DFT results

An As_{Al} center in GaAl3P4 [#215] (atomically ordered alloy) was studied in DD-RSH-CAM, where its closest arsenic–phosphorus distance, charge state +2 equals 2.34 Å and its arsenic displacement from the lattice site in the +2 charge state equals 0.01 Å.